| compound | case | theory | remark | oxygen-17 quadrupolar coupling C_Q [MHz] |
|---|---|---|---|---|
| amorphous indium gallium zinc oxide with an atomic ratio of In:Ga:Zn = 4:2:3 | O atom (bonded to 2 In, 1 Ga and 1 Zn; 3.98 Å from the defect) at an O vacancy (charge 0; the missing O was bonded to 2 In and 1 Zn; nearest metals In at 1.8 Å, Zn at 2.0 Å, In at 2.1 Å, In at 3.5 Å and Ga at 3.5 Å) | LAK on r2SCAN geometries | such values missed their lab check; a learned potential made the glass; the sign means little, as η is near 1 | -1.67 |